When K2Li2SnSe4 (space group C2/m, no. 12) is calculated with r2SCAN+D3(BJ)-ATM, the energy of formation is -1.2 eV per atom.
We ran PBEsol on IrCd2 (space group Fm-3m) and found that its energy of formation is 0.4 eV per atom.
We ran RPA@r2SCAN on ScAlO3 (space group R3c) and found that its energy of formation is -3.6 eV per atom.
When Cs3KAg2P2 (space group Pm, no. 6) is calculated with r2SCAN, the energy of formation is -0.4 eV per atom.
When Sc2O (space group P-3m1, no. 164) is calculated with LAK, the energy of formation is -2.1 eV per atom.
When V3Si (space group P4/mmm) is calculated with BEEF-vdW, the energy of formation is -0.3 eV per atom. When V3Si (Pm-3n) is measured, the formation enthalpy is -150.62 kJ/mol (298 K).
We ran r2SCAN on NbTiMo2Si4 (space group Pm, no. 6) and found that its energy of formation is -0.5 eV per atom.
When NaIn2BiI6 (space group R3, no. 146) is calculated with HSE06, the energy of formation is -0.7 eV per atom.
When Mg2Zn2STe3 (space group Pm) is calculated with PET-OMat-S (machine-learned potential), the energy of formation is -0.7 eV per atom.
When Ba4Mg3ZnAl2 (space group Cm, no. 8) is calculated with PBEsol, the energy of formation is -0.1 eV per atom.
When Pb2ZnSnTe4 (space group P4mm) is calculated with PBEsol, the energy of formation is -0.2 eV per atom.
We ran PET-OMat-S (machine-learned potential) on YC6 (space group R-3m) and found that its energy of formation is -0.1 eV per atom.
When Nb4Ru (space group R-3m, no. 166) is calculated with HSE06, the energy of formation is -0.3 eV per atom.
When SbGa3Se4Te2 (space group Cm, no. 8) is calculated with r2SCAN, the energy of formation is -0.4 eV per atom.
We ran MACE-MPA-0 (machine-learned potential) on Sc2Ge (space group P-3m1, no. 164) (remark: doubtful: it includes the strain energy of another functional's geometry) and found that its energy of formation is -0.3 eV per atom.
We ran PBEsol on Mg5Zn (space group P-6m2, no. 187) and found that its energy of formation is 0.0 eV per atom.
When MgCa4O5 (space group I4/m, no. 87) is calculated with HSE06, the energy of formation is -2.9 eV per atom.
When Sr3Al2MoO9 (space group P-3m1, no. 164) is calculated with PBEsol, the energy of formation is -2.9 eV per atom.
When Sr2MgZn (space group R3m) is calculated with PBEsol, the energy of formation is 0.0 eV per atom.
When ordered Mg0.75Zn0.25Se (space group R-3m, no. 166) is calculated with r2SCAN, the energy of formation is -1.2 eV per atom.
We ran PET-OMat-S (machine-learned potential) on NbCo2Zn (space group Fm-3m, no. 225) and found that its energy of formation is -0.2 eV per atom.
We ran HSE06 on SrCa3S4 (space group P4/mmm) and found that its energy of formation is -2.3 eV per atom.
When TaNb2CN2 (space group Cm) is calculated with r2SCAN+SOC, the energy of formation is -1.0 eV per atom.
We ran r2SCAN on ordered MgSe0.5Te0.5 (space group P3m1, no. 156) and found that its energy of formation is -1.2 eV per atom.